Within DFT-PBEsol, CuRuAl2 in P4/mmm (4 + 4 superlattice) is found to have an enthalpy of formation of -0.43 eV atom⁻¹. SrCaO2 in P-3m1 (3 + 3 superlattice) was studied in DFT-HSE06, where its enthalpy of formation equals -2.89 eV atom⁻¹. Within DFT-r2SCAN, Sr2La2CoRh in C2/m (2 + 2 superlattice) is found to have an enthalpy of formation of -0.17 eV atom⁻¹. Li2GeSe3 in Cc was studied in DFT (LDA) (remark: doubtful: it includes the strain energy of another functional's geometry), where its enthalpy of formation equals -0.77 eV atom⁻¹. Within MACE-MPA-0 (machine-learned potential), ZrPdCuIn in P4_2/mmc is found to have an enthalpy of formation of -0.47 eV atom⁻¹. Mo2W2Ir2PtAg in Pmm2 (1 + 1 superlattice) was studied in rSCAN (remark: doubtful: it includes the strain energy of another functional's geometry), where its enthalpy of formation equals -0.07 eV atom⁻¹. vanadium monoantimonide in P6/mmm was studied in DFT (LDA) (remark: doubtful: it includes the strain energy of another functional's geometry), where its enthalpy of formation equals -0.13 eV atom⁻¹. Within SevenNet-0 (machine-learned potential), AuAlZn in P4/mmm (2 + 2 superlattice) is found to have an enthalpy of formation of -0.31 eV atom⁻¹. Within DFT-r2SCAN, WRu2In in Fm-3m is found to have an enthalpy of formation of 0.10 eV atom⁻¹. Within DFT-r2SCAN, HfTiZnN in P2/c (2 + 2 superlattice) is found to have an enthalpy of formation of -1.13 eV atom⁻¹. Within DFT-HSE06, Y2SnGe in C2/m (2 + 2 superlattice) is found to have an enthalpy of formation of -0.92 eV atom⁻¹. A sheet of SnHgSe2 was studied in r²SCAN+rVV10 (remark: doubtful: it includes the strain energy of another functional's geometry), where its enthalpy of formation equals -0.12 eV atom⁻¹. Within DFT-PBEsol, Ni3Cu in C2/m is found to have an enthalpy of formation of 0.03 eV atom⁻¹. Within DFT-r2SCAN, Nb2SnSiAs2 in P2_1/m (2 + 2 superlattice) is found to have an enthalpy of formation of -0.38 eV atom⁻¹. Within AM05, SnPbMg2Se2Te2 in P3m1 (2 + 2 superlattice) (remark: doubtful: it includes the strain energy of another functional's geometry) is found to have an enthalpy of formation of -0.64 eV atom⁻¹. Within DFT (LDA), Nb2Mo2C3 in R-3m (2 + 2 superlattice) is found to have an enthalpy of formation of -0.23 eV atom⁻¹. Within r²SCAN+D3(BJ), CaCuAuSn2 in P2/m (1 + 1 superlattice) is found to have an enthalpy of formation of -0.42 eV atom⁻¹. Within DFT-PBEsol, LaRhPdSbAs in P4/nmm is found to have an enthalpy of formation of -1.00 eV atom⁻¹. Within DFT-HSE06, Sc4AuCuAgCd in R-3m (2 + 2 superlattice) is found to have an enthalpy of formation of -0.44 eV atom⁻¹. W2IrPt in P2/m (2 + 2 superlattice) was studied in r²SCAN-L (remark: doubtful: it includes the strain energy of another functional's geometry), where its enthalpy of formation equals -0.24 eV atom⁻¹. Mg3ZnSeSTe2 in Pm (2 + 2 superlattice) was studied in DFT-HSE06, where its enthalpy of formation equals -1.10 eV atom⁻¹. Within rSCAN, A15 Ta3Ge in Pm-3n (remark: doubtful: it includes the strain energy of another functional's geometry) is found to have an enthalpy of formation of -0.18 eV atom⁻¹. Co4PtNi in P6/mmm was studied in DFT-PBEsol, where its enthalpy of formation equals 0.03 eV atom⁻¹. Within SevenNet-0 (machine-learned potential), Hf2Cu3 in P4/nmm is found to have an enthalpy of formation of -0.14 eV atom⁻¹. CoSeS in Pmn2_1 was studied in BEEF-vdW, where its enthalpy of formation equals -0.28 eV atom⁻¹. Within RPA@r²SCAN, B2 ruthenium monosilicide is found to have an enthalpy of formation of -0.58 eV atom⁻¹. When RuSi (phase not stated) is measured, the formation enthalpy is -67 kJ/mol (298 K). ZrTiIr4Cu2 in P4/mmm (2 + 2 superlattice) was studied in PET-OMat-S (machine-learned potential), where its enthalpy of formation equals -0.54 eV atom⁻¹. Within SCAN, Sr2OTe in P4/nmm (remark: doubtful: it includes the strain energy of another functional's geometry) is found to have an enthalpy of formation of -2.50 eV atom⁻¹. Within DFT-HSE06, LaCuAuGaGe in Imm2 (1 + 1 superlattice) is found to have an enthalpy of formation of -0.65 eV atom⁻¹. Hf4ZrTiN2 in Cmmm (2 + 2 superlattice) was studied in OFR2 (remark: doubtful: it includes the strain energy of another functional's geometry), where its enthalpy of formation equals -1.00 eV atom⁻¹. Within DFT-HSE06, BaAg2ZnSi in Imm2 is found to have an enthalpy of formation of -0.14 eV atom⁻¹. SiGeS4 in P2_1 was studied in MS-PBEl (remark: doubtful: it includes the strain energy of another functional's geometry), where its enthalpy of formation equals -0.50 eV atom⁻¹.